Computed values

a collision-limit estimate on ωB97M-V//PBE0-D3(BJ) predicts that the gas-phase reaction SnH2F2 → SnH2F + F (remark: not checked against measurements) has an upper-limit estimate of log10(k∞ / s⁻¹) at T = 200 °C of -36.9, an upper-limit estimate of log10(k∞ / s⁻¹) at T = 300 °C of -27.5 and an upper-limit estimate of log10(k∞ / s⁻¹) at T = 400 °C of -20.9.
a collision-limit estimate on ωB97M(2)//PBE0-D3(BJ) gives the gas-phase reaction IrI → Ir + I (remark: not checked against measurements; spin-orbit coupling is treated only roughly) an upper-limit estimate of log10(k∞ / s⁻¹) at T = 200 °C of -13.7, an upper-limit estimate of log10(k∞ / s⁻¹) at T = 300 °C of -8.7 and an upper-limit estimate of log10(k∞ / s⁻¹) at T = 400 °C of -5.3.
a collision-limit estimate on ωB97M-V//PBE0-D3(BJ) predicts that the gas-phase reaction Ca(OMe)2 → Ca(OMe) + OMe (remark: not checked against measurements) has an upper-limit estimate of log10(k∞ / s⁻¹) at T = 200 °C of -26.5, an upper-limit estimate of log10(k∞ / s⁻¹) at T = 300 °C of -18.8 and an upper-limit estimate of log10(k∞ / s⁻¹) at T = 400 °C of -13.4.
a collision-limit estimate on ωB97M-V//PBE0-D3(BJ) predicts that the gas-phase reaction IrCp(CO)(PEt3) → IrCp(PEt3) + CO (remark: not checked against measurements; a species has a lower, rearranged form) has an upper-limit estimate of log10(k∞ / s⁻¹) at T = 200 °C of -12.5, an upper-limit estimate of log10(k∞ / s⁻¹) at T = 300 °C of -7.0 and an upper-limit estimate of log10(k∞ / s⁻¹) at T = 400 °C of -3.1.
a collision-limit estimate on ωB97M-V//PBE0-D3(BJ) predicts that the gas-phase reaction Fe(CO)4(NCMe) → Fe(CO)4 + MeCN (NCMe: acetonitrile) (remark: not checked against measurements; unsure, as CCSD(T) disagrees; a ground state's spin is unsure) has an upper-limit estimate of log10(k∞ / s⁻¹) at T = 200 °C of 9.9, an upper-limit estimate of log10(k∞ / s⁻¹) at T = 300 °C of 11.5 and an upper-limit estimate of log10(k∞ / s⁻¹) at T = 400 °C of 12.6.
a collision-limit estimate on CCSD(T)//PBE0-D3(BJ) gives the gas-phase reaction MoCpMe(CO)3 → MoCp(CO)3 + Me (remark: not checked against measurements) an upper-limit estimate of log10(k∞ / s⁻¹) at T = 200 °C of -3.0, an upper-limit estimate of log10(k∞ / s⁻¹) at T = 300 °C of 0.7 and an upper-limit estimate of log10(k∞ / s⁻¹) at T = 400 °C of 3.4.
a collision-limit estimate on r²SCAN-D4//PBE0-D3(BJ) gives the gas-phase reaction InMe2I → InMe2 + I (remark: not checked against measurements) an upper-limit estimate of log10(k∞ / s⁻¹) at T = 200 °C of -16.6, an upper-limit estimate of log10(k∞ / s⁻¹) at T = 300 °C of -10.8 and an upper-limit estimate of log10(k∞ / s⁻¹) at T = 400 °C of -6.7.
a collision-limit estimate on r²SCAN-D4//PBE0-D3(BJ) predicts that the gas-phase reaction FeBr2 → FeBr + Br (remark: not checked against measurements; a ground state's spin is unsure) has an upper-limit estimate of log10(k∞ / s⁻¹) at T = 200 °C of -28.8, an upper-limit estimate of log10(k∞ / s⁻¹) at T = 300 °C of -20.9 and an upper-limit estimate of log10(k∞ / s⁻¹) at T = 400 °C of -15.3.
a collision-limit estimate on PBE0-D3(BJ) predicts that the gas-phase reaction MoO2Cl2(NH2Me) → MoO2Cl2 + MeNH2 (remark: not checked against measurements) has an upper-limit estimate of log10(k∞ / s⁻¹) at T = 200 °C of 9.3, an upper-limit estimate of log10(k∞ / s⁻¹) at T = 300 °C of 10.9 and an upper-limit estimate of log10(k∞ / s⁻¹) at T = 400 °C of 12.0.
a collision-limit estimate on ωB97M(2)//PBE0-D3(BJ) predicts that the gas-phase reaction GeMe3(OtBu) → GeMe2(OtBu) + Me (remark: not checked against measurements) has an upper-limit estimate of log10(k∞ / s⁻¹) at T = 200 °C of -18.5, an upper-limit estimate of log10(k∞ / s⁻¹) at T = 300 °C of -12.1 and an upper-limit estimate of log10(k∞ / s⁻¹) at T = 400 °C of -7.5.
a collision-limit estimate on PBE0-D3(BJ) predicts that the gas-phase reaction Fe(iPr-fmd)2 → Fe(iPr-fmd) + iPr-fmd (iPr-fmd: N,N'-diisopropylformamidinato) (remark: not checked against measurements; a ground state's spin is unsure) has an upper-limit estimate of log10(k∞ / s⁻¹) at T = 200 °C of -26.9, an upper-limit estimate of log10(k∞ / s⁻¹) at T = 300 °C of -18.5 and an upper-limit estimate of log10(k∞ / s⁻¹) at T = 400 °C of -12.7.
a collision-limit estimate on CCSD(T)//PBE0-D3(BJ) gives the gas-phase reaction GaMe2(OtBu) → GaMe(OtBu) + Me (remark: not checked against measurements) an upper-limit estimate of log10(k∞ / s⁻¹) at T = 200 °C of -16.1, an upper-limit estimate of log10(k∞ / s⁻¹) at T = 300 °C of -10.1 and an upper-limit estimate of log10(k∞ / s⁻¹) at T = 400 °C of -5.9.